formula & space group & functional & remark & computed E$_g$ [eV] \\
\hline
Pr2Ni5B4 & C2/m & r²SCAN & 4f levels left out & 0.00 \\